Relaxed structures from a DFT study of Mg on Al's site next to Mg on Al's site in Al2O3 (R-3c)

They can include metastable forms, forms that only their symmetry keeps from distorting, and reference structures, such as a clean host or a free molecule. Many lattices were held, and may come from another functional. Learned potentials proposed many of the starting structures, and made any amorphous part.

A supercell with the defect (74 Al, 2 Mg and 114 O atoms, charge -1, net moment 1 μB), relaxed in HSE06:
190
Lattice="4.7596 10.9917 -4.3321 7.1393 -9.6178 -4.3321 -11.8989 -1.374 -4.3321" pbc="T T T"
O 0.7 -1.387 -11.721
Al -0.063 0.114 -10.999
Al -0.042 -2.777 -10.577
Al -2.418 1.392 -10.587
Al 2.411 1.392 -10.616
O 1.64 -2.845 -9.755
O 4.029 -1.262 -9.751
O 1.451 -0.008 -9.769
O -0.914 4.114 -9.753
O -3.088 5.368 -9.758
O -3.113 -5.384 -9.746
O -0.939 -4.131 -9.724
O -3.125 -2.863 -9.731
O -0.75 -1.249 -9.698
O -3.308 0.002 -9.742
O 6.217 0 -9.748
O -0.757 1.282 -9.724
O 4.04 1.273 -9.729
O -3.116 2.862 -9.742
O 1.651 2.853 -9.748
Al -4.76 -5.492 -8.906
Al 0.002 -5.5 -8.899
Al -2.397 -1.376 -8.892
Al 2.385 -1.382 -8.905
Al 7.145 -1.372 -8.91
Al -4.768 2.752 -8.899
Al 0.002 2.755 -8.896
Al 4.761 2.751 -8.898
Al -2.389 6.876 -8.915
Al -4.76 -8.234 -8.432
Al -2.383 -4.122 -8.417
Al 2.385 -4.132 -8.426
Al -4.763 0.002 -8.424
Al -0.023 -0.021 -8.387
Al 4.76 0.001 -8.433
Al 9.542 0 -8.421
Al -2.378 4.128 -8.422
Al 2.381 4.11 -8.433
Mg -4.708 8.236 -8.429
O -3.855 -9.593 -7.569
O -6.416 -8.349 -7.58
O -1.654 -8.313 -7.589
O -4.034 -6.751 -7.585
O 0.727 -6.757 -7.578
O -6.213 -5.492 -7.587
O -1.457 -5.489 -7.575
O 3.303 -5.501 -7.574
O -4.029 -4.233 -7.58
O 0.731 -4.232 -7.582
O 5.493 -4.235 -7.584
O -6.383 -2.631 -7.617
O -1.657 -2.638 -7.57
O 3.106 -2.639 -7.587
O 7.869 -2.637 -7.584
O -3.838 -1.372 -7.579
O 0.922 -1.378 -7.576
O 5.682 -1.374 -7.588
O -6.408 -0.107 -7.585
O -1.664 -0.108 -7.561
O 3.102 -0.115 -7.593
O 7.871 -0.111 -7.582
O -4.033 1.481 -7.578
O 0.728 1.471 -7.589
O 5.491 1.481 -7.578
O 10.236 1.507 -7.563
O -6.219 2.747 -7.578
O -1.457 2.747 -7.578
O 3.3 2.739 -7.585
O 8.053 2.753 -7.575
O -4.025 3.993 -7.573
O 0.734 3.996 -7.583
O 5.486 4.002 -7.583
O -1.611 5.587 -7.588
O 3.096 5.588 -7.612
O 0.927 6.867 -7.58
O -1.641 8.136 -7.582
O -3.995 9.838 -7.553
O 10.424 -1.338 -7.517
O -6.406 5.584 -7.524
O -3.759 6.78 -7.547
Al -7.137 -6.862 -6.738
Al -2.384 -6.858 -6.743
Al 2.378 -6.87 -6.737
Al -0.004 -2.753 -6.73
Al 4.761 -2.751 -6.747
Al -4.76 -2.75 -6.738
Al 9.511 -2.745 -6.734
Al -7.142 1.375 -6.739
Al -2.386 1.379 -6.732
Al 2.38 1.369 -6.739
Al 7.137 1.368 -6.74
Al -4.756 5.488 -6.747
Al 0.006 5.487 -6.741
Al 4.741 5.48 -6.737
Al -2.379 9.622 -6.748
Al 2.376 -9.615 -6.256
Al -4.762 -5.495 -6.258
Al 0 -5.498 -6.254
Al 4.76 -5.497 -6.259
Al -7.125 -1.371 -6.27
Al 2.379 -1.378 -6.257
Al 7.137 -1.372 -6.261
Al -9.52 2.749 -6.258
Al -4.762 2.749 -6.255
Al -0.002 2.744 -6.253
Al 4.761 2.732 -6.254
Al -2.382 6.851 -6.27
Al 2.372 6.852 -6.263
Al 7.147 6.868 -6.269
Al -2.383 -1.373 -6.247
O -7.97 -2.75 -5.487
O -10.259 -1.433 -5.469
O 3.971 6.616 -5.458
O 6.496 8.34 -5.515
O 4.003 -9.712 -5.405
O 1.648 -8.127 -5.414
O 6.403 -8.109 -5.421
O -0.921 -6.871 -5.416
O 3.835 -6.867 -5.413
O -3.112 -5.611 -5.423
O 1.653 -5.607 -5.418
O 6.409 -5.599 -5.417
O -5.476 -4.011 -5.416
O -0.73 -4.011 -5.418
O 4.035 -4.014 -5.431
O -3.296 -2.75 -5.41
O 1.455 -2.751 -5.424
O 6.219 -2.75 -5.425
O -5.471 -1.479 -5.422
O -0.731 -1.487 -5.416
O 4.036 -1.486 -5.436
O -7.859 0.122 -5.423
O -3.112 0.114 -5.412
O 1.648 0.108 -5.424
O 6.41 0.114 -5.422
O -10.442 1.382 -5.415
O -5.679 1.377 -5.413
O -0.923 1.373 -5.421
O 3.836 1.36 -5.423
O -7.866 2.643 -5.418
O -3.109 2.634 -5.412
O 1.651 2.629 -5.421
O 6.413 2.633 -5.414
O -5.482 4.227 -5.395
O -0.73 4.224 -5.413
O 4.032 4.18 -5.409
O -3.299 5.484 -5.39
O 1.444 5.479 -5.421
O 6.218 5.49 -5.414
O -0.727 6.756 -5.416
O 1.661 8.351 -5.409
O 3.791 9.718 -5.414
Mg 4.766 8.181 -4.708
Al 4.757 -8.239 -4.578
Al -2.376 -4.13 -4.571
Al 2.385 -4.116 -4.575
Al -9.518 -0.018 -4.583
Al -4.759 0.003 -4.569
Al -0.001 -0.004 -4.568
Al 4.758 -0.007 -4.577
Al -2.378 4.118 -4.568
Al 2.387 4.114 -4.577
Al 2.376 -6.865 -4.092
Al -4.757 -2.747 -4.091
Al 0.007 -2.749 -4.08
Al 4.765 -2.745 -4.102
Al -7.145 1.374 -4.093
Al -2.381 1.376 -4.092
Al 2.379 1.364 -4.089
Al 0.001 5.493 -4.098
Al 4.757 5.511 -4.089
O 3.113 -5.39 -3.253
O 0.917 -4.144 -3.271
O 3.125 -2.868 -3.298
O 0.727 -1.256 -3.262
O -1.464 0.012 -3.264
O 3.311 -0.004 -3.268
O 0.718 1.278 -3.272
O -1.652 2.863 -3.25
O 0.922 4.122 -3.251
O -1.643 -2.861 -3.238
O -4.025 -1.261 -3.244
O -6.206 0.009 -3.248
O -4.03 1.268 -3.249
O 3.104 2.854 -3.247
O 3.102 5.382 -3.243
Al -2.369 -1.358 -2.393
Al 2.399 -1.39 -2.377
Al 0.002 2.752 -2.41
Al 0.007 0.016 -1.929
